Calculated properties

- alpha-germanium selenide, Br at the Se position, at the chemical-potential limit giving the lowest formation energy, Δμ(Br) = -1.08 eV, Δμ(Se) = -0.45 eV (elemental references): r2SCAN+rVV10 with HSE06 band edges (remark: not checked against measurements) formation energy with Fermi level at valence band top (charge +1) 0.34 eV, formation energy with Fermi level at valence band top (charge -1) 2.80 eV, formation energy with Fermi level in mid gap 1.02 eV